compound, space group, case, method, remark, result
La3ZnO(1 0 1) surface, No. 74, -, r²SCAN, -, E_surf 0.9 J m-2
MnVO4, No. 63, -, r2SCAN+U, -, ω_max(Γ) without LO-TO splitting 971 cm^-1; ratio of strongest-line to total infrared intensity (I_max/I_tot) 39 %; IR intensity of the strongest mode 2049 km/mol per formula unit; total IR intensity per unit volume 74.86 km/mol per Å³; strongest IR peak wavenumber 627 cm^-1
Pb3As2, No. 166, -, optB86b-vdW, -, magnetic moment per atom 0.0 μ_B/atom
hP16-WB3, P63/mmc, -, r²SCAN, -, modulus of rigidity 254 GPa; modulus of elasticity 594 GPa
V3MoO6, R32, -, r²SCAN, -, heat of formation -2.4 eV/atom
Ca3Ga3N5, No. 2, -, r²SCAN, -, heat of formation -0.8 eV/atom
KAlTe2, No. 140, -, "r2SCAN, quasi-harmonic to first order", -, αV/3 at 300 K (r2SCAN) 26.4 ppm/°C; r2SCAN Grüneisen parameter γ at 300 K 1.32; isochoric temperature derivative of pressure at 300 K from r2SCAN 1.58 MPa/K
HfSnO4, No. 65, -, "r2SCAN with the gap of HSE06, with independent particles", -, largest principal refractive index at 532 nm 2.08
beta-barium orthotitanate, -, -, r²SCAN, -, electronic contribution to the dielectric constant from r2SCAN 3.64
double perovskite barium holmium niobate, -, -, HSE06, 4f levels left out, calculated band-gap energy 4.5 eV
LiPrO2, No. 14, -, HSE06, 4f moments left out, magnetic moment per atom 0.0 μ_B/atom
ordered Sc0.25Al0.75N, No. 8, "temperature: 300, mass of: Sc, mass: 88.9", "Boltzmann equation in r2SCAN, with Sc's mass set to 88.9", -, "average lattice thermal conductivity at 300 K (BTE, r2SCAN) with the atomic mass of one element changed 69.49 W/m·K; maximum directional κL at 300 K from the r2SCAN phonon Boltzmann transport equation with one element's mass modified 90.75 W/m·K; lattice thermal conductivity along the least conductive direction at 300 K (BTE, r2SCAN, one element's atomic mass modified) 58.08 W/m·K; ratio of maximum to minimum directional lattice thermal conductivity at 300 K from the Boltzmann transport equation with r2SCAN and an altered atomic mass for one element 1.56; mean phonon thermal conductivity of the isotopically pure crystal at 300 K from the Boltzmann transport equation in r2SCAN, with the mass of one element altered 69.52 W/m·K; average phonon linewidth-to-frequency ratio at 300 K from the r2SCAN Boltzmann transport equation with the mass of one element modified 0.30 %"
gamma-sulfur trioxide trimer, -, -, HSE06 with spin-orbit coupling, -, calculated band-gap energy 7.4 eV
TlSnP, P63mc, -, r2SCAN+rVV10, -, heat of formation 0.0 eV/atom
RbLiO, Pnma, -, r²SCAN, -, density ρ 3.56 g/cc; formation energy with respect to competing phases 0 meV per atom; cohesion energy 3.24 eV/atom
CuInAl4S8, No. 160, -, r²SCAN, -, heat of formation -1.1 eV/atom
SmPd2Ge, No. 62, -, "r2SCAN, for the best-conducting or the mean polarisation", above a zero of ε1 at 0.41 eV that is too damped to count, lowest plasmon energy ħω_p (highest-conductivity or averaged polarization) 13.12 eV
La5SiTe4, I4/m, -, r²SCAN, -, heat of formation -1.7 eV/atom
LiLa3Se4, No. 65, -, "r2SCAN+rVV10, from the optical spectrum", -, plasma frequency of the Drude term 3.36 eV
CdAlSbTe, R3m, "temperature: 600, carriers: electrons, doping: 19", strained cells' stresses (r2SCAN+rVV10), -, longitudinal elastic stiffness given to AMSET 79 GPa
ordered GeTe0.5Se0.5, No. 160, "temperature: 900, bands: hse06", "Boltzmann transport with scattering in proportion to the density of states (r2SCAN's bands fitted to HSE06's, with spin-orbit coupling)", -, undoped Seebeck coefficient at 900 K (scattering rate proportional to the DOS) -159 μV K⁻¹
Sc2OsPt, No. 225, -, r2SCAN+rVV10, -, incompressibility 175 GPa
ZnNiMnO4, P4322, "temperature: 300, grain: 20", "Boltzmann equation in PET-OMat, on a structure that the potential relaxed and DFT didn't", -, "fractional contribution of the wave-like channel to κph at T = 300 K from the BTE using a machine-learning potential (MLP) 1.91 %; proportion of heat-carrying phonon scattering due to 4-phonon interactions at 300 K (Peierls-Boltzmann equation, machine-learning force field) 3.4 %; MLIP-BTE mean free path Λ50 at 50% thermal conductivity accumulation at 300 K 159.5 nm; 300 K lattice thermal conductivity (LTC) along a from the Peierls–Boltzmann equation using a machine-learned potential 20.50 W/m·K; MLIP-based phonon thermal conductivity in the b direction at 300 K from Boltzmann transport theory 20.50 W/m·K; lattice thermal conductivity κL in the c direction at 300 K from the phonon BTE with a machine learning interatomic potential 22.70 W/m·K"
NaCd2BO4, I-42m, -, "HSE06, with r2SCAN's spin-orbit correction", -, calculated band gap energy Eg of the photodiode material 2.74 eV